Relaxed structures from a DFT study of Ba on Al's site in GaAl3P4 (P-43m)

They can include metastable forms and reference structures, such as a clean host or a free molecule. Learned potentials proposed many of the starting structures, and made any amorphous part.

A periodic cell (Al17BaGa6P24, net moment 1 μB), relaxed in DD-RSH-CAM with forces of up to 0.26 eV/Å left:
48
Lattice="-5.4726 -5.4726 5.4726 -5.4726 5.4726 5.4726 -5.4726 0 -10.9453" pbc="T T T"
P -7.066 1.134 -6.716
Al -8.214 -2.817 -5.511
Ga -5.545 -0.089 -5.464
Al -8.288 2.661 -5.489
P -9.472 -4.321 -4.291
P -6.893 -1.45 -4.054
P -9.634 1.34 -4.077
P -4.129 1.332 -4.144
Al -2.761 -0.025 -2.764
Al -8.082 0.138 -2.772
Al -5.508 -2.718 -2.657
Al -10.968 2.73 -2.748
Ba -10.697 -2.467 -2.431
P -6.898 -4.133 -1.396
P -4.113 -1.365 -1.359
P -12.312 1.339 -1.431
P -6.763 1.46 -1.365
P -9.594 4.084 -1.391
P -9.009 -0.816 -0.809
Ga -5.457 0.012 0.004
Al -8.223 2.757 -0.016
Al -8.088 -2.783 0.131
Ga -10.997 0.133 0.123
P -12.305 -1.451 1.309
P -6.857 4.104 1.341
P -6.797 -1.333 1.446
P -4.092 1.354 1.355
P -9.576 1.468 1.448
Al -10.898 -2.714 2.679
Al -13.683 -0.079 2.665
Al -2.809 -0.094 2.722
Al -5.476 2.727 2.664
Al -5.508 -2.772 2.781
Al -8.212 0.036 2.753
P -9.598 -1.353 4.045
P -4.11 4.042 4.028
P -6.896 -4.145 4.082
P -4.148 -1.442 4.117
P -6.842 1.428 4.054
Al -8.262 -2.745 5.409
Ga -10.963 -0.008 5.45
Ga -5.524 0.005 5.411
Ga -5.5 5.385 5.395
Al -8.225 2.721 5.467
P -7.05 -1.239 6.643
P -9.646 1.408 6.824
P -6.867 4.069 6.828
Al -8.283 0.012 8.14

A periodic cell (Al17BaGa6P24, charge +1), relaxed in DD-RSH-CAM:
48
Lattice="-5.4726 -5.4726 5.4726 -5.4726 5.4726 5.4726 -5.4726 0 -10.9453" pbc="T T T"
P -7.329 0.883 -6.488
Al -8.257 -2.817 -5.467
Ga -5.446 -0.163 -5.42
Al -8.382 2.746 -5.423
P -9.588 -4.162 -4.141
P -6.864 -1.462 -4.077
P -9.663 1.339 -4.074
Al -2.736 -0.002 -2.788
Al -8.073 0.134 -2.847
Al -5.461 -2.73 -2.669
Al -10.993 2.745 -2.728
Ba -10.934 -2.722 -1.858
P -4.087 -1.346 -1.388
P -12.347 1.362 -1.414
P -6.759 1.447 -1.397
P -9.552 4.088 -1.437
P -9.072 -0.863 -0.996
Ga -5.437 0.025 -0.026
Al -8.184 2.766 -0.037
Al -8.034 -2.738 0.068
Ga -10.963 0.171 0.072
P -9.575 -4.087 1.286
P -12.274 -1.422 1.277
P -4.09 1.39 1.341
P -6.834 4.108 1.338
P -6.765 -1.322 1.414
P -9.535 1.46 1.408
Al -2.882 -0.154 2.628
Al -13.677 -0.019 2.616
Al -5.485 -2.787 2.748
Al -10.878 -2.697 2.684
Al -8.188 0.029 2.732
Al -5.477 2.731 2.695
P -6.883 -4.122 4.073
P -4.164 -1.458 4.132
P -9.548 -1.355 4.056
P -12.331 1.335 4.055
P -6.834 1.398 4.071
Al -8.191 -2.709 5.448
Ga -10.93 -0.01 5.443
Ga -5.547 -0.038 5.447
Al -8.206 2.735 5.442
P -6.878 -1.369 6.8
P -9.596 1.399 6.803
P -6.839 4.086 6.804
Al -8.222 -0.004 8.104
P -9.577 -1.376 9.5
Ga -10.935 -0.001 10.898

A periodic cell (Al17BaGa6P24, charge +1), relaxed in DD-RSH-CAM:
48
Lattice="-5.4726 -5.4726 5.4726 -5.4726 5.4726 5.4726 -5.4726 0 -10.9453" pbc="T T T"
P -7.352 0.857 -6.45
Al -8.247 -2.81 -5.475
Ga -5.441 -0.17 -5.408
Al -8.385 2.749 -5.409
P -9.565 -4.185 -4.167
P -6.864 -1.466 -4.061
P -9.665 1.34 -4.065
Al -2.736 -0.007 -2.786
Al -8.074 0.135 -2.834
Al -5.461 -2.73 -2.662
Al -10.995 2.745 -2.726
Ba -10.942 -2.716 -1.953
P -4.086 -1.345 -1.384
P -12.343 1.363 -1.411
P -6.761 1.453 -1.401
P -9.554 4.088 -1.433
P -9.047 -0.854 -0.95
Ga -5.439 0.029 -0.027
Al -8.184 2.767 -0.036
Al -8.033 -2.757 0.081
Ga -10.967 0.174 0.082
P -9.575 -4.094 1.295
P -12.273 -1.423 1.282
P -4.091 1.393 1.339
P -6.833 4.108 1.339
P -6.763 -1.328 1.415
P -9.536 1.466 1.415
Al -2.877 -0.147 2.624
Al -13.671 -0.025 2.624
Al -10.877 -2.697 2.685
Al -8.184 0.03 2.728
Al -5.477 2.732 2.694
Al -5.484 -2.784 2.751
P -9.549 -1.35 4.046
P -6.88 -4.124 4.069
P -4.153 -1.445 4.124
P -12.326 1.33 4.061
P -6.837 1.405 4.066
Al -8.203 -2.714 5.43
Ga -10.928 -0.015 5.443
Ga -5.541 -0.024 5.436
Al -8.208 2.735 5.443
P -6.909 -1.341 6.765
P -9.6 1.401 6.804
P -6.841 4.086 6.805
Al -8.231 0.004 8.112
P -9.574 -1.384 9.501
Ga -10.94 -0.013 10.889

A periodic cell (Al17BaGa6P24, charge +3), relaxed in DD-RSH-CAM with forces of up to 0.13 eV/Å left:
48
Lattice="-5.4726 -5.4726 5.4726 -5.4726 5.4726 5.4726 -5.4726 0 -10.9453" pbc="T T T"
P -9.55 4.052 -6.844
P -7.18 0.964 -6.569
Al -8.286 -2.867 -5.491
Ga -5.43 -0.184 -5.462
Al -8.33 2.664 -5.375
P -9.653 -4.094 -4.079
P -6.927 -1.454 -4.117
P -4.145 1.24 -4.083
P -9.611 1.232 -3.975
Al -5.52 -2.664 -2.677
Al -2.738 -0.101 -2.749
Al -7.978 0.063 -2.675
Al -10.976 2.707 -2.733
Ba -11.053 -2.155 -2.152
P -9.547 4.061 -1.452
P -12.266 1.297 -1.37
P -6.718 1.538 -1.423
P -4.111 -1.373 -1.341
P -8.764 -1.02 -0.587
Ga -5.395 0.13 -0.1
Al -8.12 -3.177 0.007
Ga -16.377 -0.007 0.001
Al -8.167 2.788 -0.046
Ga -10.878 0.185 0.235
P -7.145 -1.104 1.004
P -12.287 -1.409 1.259
P -6.809 4.094 1.342
P -4.076 1.373 1.382
P -9.536 1.586 1.466
Al -10.877 -2.667 2.626
Al -2.812 -0.157 2.632
Al -13.719 -0.032 2.598
Al -5.563 -2.853 2.676
Al -8.235 0.127 2.748
Al -5.448 2.757 2.698
P -4.194 -1.479 4.016
P -9.517 -1.365 4.002
P -12.246 1.214 3.981
P -6.877 -4.172 4.054
P -6.798 1.409 4.07
Al -8.271 -2.827 5.355
Ga -10.905 -0.091 5.414
Ga -5.417 0.009 5.381
Al -8.19 2.734 5.445
P -7.203 -1.075 6.486
P -9.631 1.396 6.754
P -6.816 4.055 6.8
Al -8.335 0.089 8.235

A periodic cell (Al17BaGa6P24, charge +2, net moment 1 μB), relaxed in DD-RSH-CAM:
48
Lattice="-5.4726 -5.4726 5.4726 -5.4726 5.4726 5.4726 -5.4726 0 -10.9453" pbc="T T T"
P -6.934 1.224 -6.825
P -9.559 4.019 -6.833
Al -8.257 -2.881 -5.498
Ga -5.571 -0.118 -5.511
Al -8.234 2.571 -5.472
Ga -10.923 5.408 -5.471
P -9.607 -4.168 -4.137
P -6.936 -1.461 -4.093
P -4.183 1.207 -4.074
P -9.583 1.25 -3.994
Al -5.55 -2.677 -2.662
Al -2.766 -0.104 -2.738
Al -7.967 0.085 -2.671
Al -10.954 2.701 -2.743
Ba -10.806 -1.98 -2.441
P -12.246 1.283 -1.382
P -6.726 1.547 -1.391
P -9.593 4.071 -1.409
P -4.129 -1.39 -1.326
P -8.757 -1.008 -0.555
Ga -5.409 0.118 -0.076
Al -8.161 -3.176 0.043
Al -8.21 2.787 -0.028
Ga -10.903 0.132 0.246
P -7.158 -1.114 1.031
P -12.315 -1.44 1.28
P -4.085 1.345 1.4
P -6.833 4.083 1.358
P -9.572 1.564 1.478
Al -10.884 -2.679 2.631
Al -13.731 -0.077 2.626
Al -5.525 -2.873 2.748
Al -2.743 -0.082 2.725
Al -5.451 2.748 2.697
Al -8.254 0.123 2.764
P -4.166 -1.462 4.031
P -9.538 -1.37 4.02
P -12.283 1.214 4.011
P -6.894 -4.188 4.075
P -6.814 1.415 4.078
Al -8.296 -2.843 5.375
Ga -10.935 -0.093 5.431
Ga -5.415 0.024 5.381
Al -8.206 2.731 5.475
P -7.259 -1.041 6.445
P -9.645 1.379 6.781
P -6.845 4.048 6.835
Al -8.343 0.06 8.26

A periodic cell (Al17BaGa6P24, charge +1), relaxed in r2SCAN with forces of up to 0.24 eV/Å left:
48
Lattice="-5.4726 -5.4726 5.4726 -5.4726 5.4726 5.4726 -5.4726 0 -10.9453" pbc="T T T"
P -7.312 0.899 -6.497
Al -8.25 -2.809 -5.47
Ga -5.454 -0.141 -5.425
Al -8.368 2.744 -5.423
P -9.572 -4.195 -4.176
P -6.853 -1.451 -4.079
P -9.66 1.334 -4.075
Al -2.731 -0.007 -2.779
Al -8.079 0.123 -2.827
Al -5.465 -2.73 -2.666
Al -10.987 2.747 -2.73
Ba -10.937 -2.715 -1.892
P -4.09 -1.35 -1.381
P -12.331 1.361 -1.406
P -6.751 1.442 -1.39
P -9.565 4.094 -1.418
P -9.093 -0.877 -0.994
Ga -5.433 0.021 -0.026
Al -8.183 2.765 -0.034
Al -8.052 -2.74 0.065
Ga -10.959 0.156 0.071
P -9.57 -4.1 1.293
P -12.277 -1.41 1.283
P -4.088 1.384 1.334
P -6.827 4.116 1.331
P -6.776 -1.315 1.405
P -9.546 1.458 1.405
Al -2.876 -0.145 2.64
Al -13.68 -0.022 2.633
Al -5.494 -2.78 2.746
Al -10.882 -2.7 2.679
Al -8.193 0.033 2.736
Al -5.474 2.731 2.686
P -6.874 -4.126 4.08
P -4.172 -1.456 4.132
P -9.558 -1.357 4.055
P -12.329 1.333 4.068
P -6.826 1.402 4.072
Al -8.19 -2.707 5.443
Ga -10.925 -0.007 5.444
Ga -5.542 -0.032 5.442
Al -8.207 2.731 5.447
P -6.886 -1.343 6.779
P -9.602 1.397 6.811
P -6.842 4.089 6.807
Al -8.222 0 8.114
P -9.578 -1.383 9.502
Ga -10.941 -0.019 10.891
